Simulation summary

low-density a-InGaZnO4 model with ρ = 4.75 g·cm⁻³, O atom (bonded to 1 In, 1 Ga and 1 Zn; 2.76 Å from the defect) at an O vacancy holding two H (charge 0; as two H on metals; the missing O was bonded to 1 In and 3 Zn; nearest metals Zn at 1.9 Å, In at 2.0 Å, Zn at 2.1 Å, Zn at 2.9 Å and Zn at 3.1 Å) / r2SCAN meta-GGA (remark: not checked against measurements; a learned potential made the glass; with the core hole its sign may differ) / initial-state chemical shift of the O 1s binding energy from its mean in the defect-free film 0.02 eV / initial-state O 1s core-level binding energy shift relative to the same atom in the defect-free structure -0.09 eV
amorphous InZnO_x (In/Zn = 5/1), O atom (bonded to 4 In; 3.02 Å from the defect) at an O vacancy (charge +2; the missing O was bonded to 4 In and 1 Zn; nearest metals Zn at 2.2 Å, In at 2.5 Å, In at 2.6 Å, In at 2.7 Å and In at 2.8 Å) / r2SCAN meta-GGA (remark: not checked against measurements; a learned potential made the glass; without the cell's charged background, about 0.2 eV higher per unit of positive charge; with the core hole its sign may differ) / initial-state chemical shift of the O 1s binding energy from its mean in the defect-free film 0.62 eV / initial-state O 1s core-level binding energy shift relative to the same atom in the defect-free structure 0.29 eV
amorphous In-Ga-Zn-O (In:Ga:Zn = 2:1:1), O atom (bonded to 3 In and 1 Zn; 3.78 Å from the defect) at an O vacancy (charge +2; the missing O was bonded to 4 In; nearest metals In at 2.1 Å, In at 2.2 Å, In at 2.6 Å, In at 2.9 Å and In at 3.5 Å) / r2SCAN meta-GGA (remark: not checked against measurements; a learned potential made the glass; without the cell's charged background, about 0.2 eV higher per unit of positive charge; with the core hole its sign may differ) / initial-state chemical shift of the O 1s binding energy from its mean in the defect-free film -0.14 eV / initial-state O 1s core-level binding energy shift relative to the same atom in the defect-free structure 0.04 eV
amorphous InZnO_x (In/Zn = 2/1), O atom (bonded to 3 In and 1 Zn; 2.73 Å from the defect) at an O vacancy holding one H (charge +1; as H on metal; the missing O was bonded to 3 In and 1 Zn; nearest metals Zn at 1.8 Å, In at 2.1 Å, In at 2.3 Å, In at 2.6 Å and In at 3.4 Å) / r2SCAN meta-GGA (remark: not checked against measurements; a learned potential made the glass; without the cell's charged background, about 0.2 eV higher per unit of positive charge; with the core hole its sign may differ) / initial-state chemical shift of the O 1s binding energy from its mean in the defect-free film 0.74 eV / initial-state O 1s core-level binding energy shift relative to the same atom in the defect-free structure 0.34 eV
amorphous In-Ga-Zn-O (In:Ga:Zn = 1:3:6), O atom (bonded to 1 Ga and 3 Zn; 3.58 Å from the defect) at an O vacancy (charge +2; the missing O was bonded to 1 In and 2 Zn; nearest metals In at 2.3 Å, Zn at 2.6 Å, Zn at 2.9 Å, Zn at 2.9 Å and Zn at 3.1 Å) / r2SCAN meta-GGA (remark: not checked against measurements; a learned potential made the glass; without the cell's charged background, about 0.2 eV higher per unit of positive charge; with the core hole its sign may differ) / initial-state chemical shift of the O 1s binding energy from its mean in the defect-free film 0.39 eV / initial-state O 1s core-level binding energy shift relative to the same atom in the defect-free structure 0.00 eV
amorphous In-Ga-Zn oxide (In:Ga:Zn = 2:1:2), O atom (bonded to 3 In and 1 Zn; 2.54 Å from the defect) at interstitial H (charge -1; as H on metal; nearest metals Zn at 1.8 Å, In at 1.9 Å, Zn at 2.4 Å, In at 3.3 Å and Zn at 3.4 Å) / r2SCAN meta-GGA (remark: not checked against measurements; a learned potential made the glass; usually not the lowest form at this charge; without the cell's charged background, about 0.2 eV higher per unit of positive charge; with the core hole its sign may differ) / initial-state chemical shift of the O 1s binding energy from its mean in the defect-free film -0.39 eV / initial-state O 1s core-level binding energy shift relative to the same atom in the defect-free structure -0.24 eV
Ga2O3 in the amorphous phase, O atom (bonded to 3 Ga; 2.63 Å from the defect) at interstitial H (charge +1; as a hydroxyl; nearest metals Ga at 2.4 Å, Ga at 2.5 Å, Ga at 2.7 Å, Ga at 3.1 Å and Ga at 3.3 Å) / r2SCAN meta-GGA (remark: not checked against measurements; a learned potential made the glass; includes a lasting rearrangement of the glass; without the cell's charged background, about 0.2 eV higher per unit of positive charge; with the core hole its sign may differ) / initial-state chemical shift of the O 1s binding energy from its mean in the defect-free film -0.01 eV / initial-state O 1s core-level binding energy shift relative to the same atom in the defect-free structure -0.02 eV
amorphous In-Ga oxide (In:Ga = 1:1), O atom (bonded to 1 In and 2 Ga; 3.66 Å from the defect) at interstitial H (charge -1; as H on metal; nearest metals In at 1.8 Å, Ga at 2.3 Å, Ga at 2.9 Å, In at 3.0 Å and Ga at 3.2 Å) / r2SCAN meta-GGA (remark: not checked against measurements; a learned potential made the glass; usually not the lowest form at this charge; without the cell's charged background, about 0.2 eV higher per unit of positive charge; with the core hole its sign may differ) / initial-state chemical shift of the O 1s binding energy from its mean in the defect-free film -0.04 eV / initial-state O 1s core-level binding energy shift relative to the same atom in the defect-free structure -0.05 eV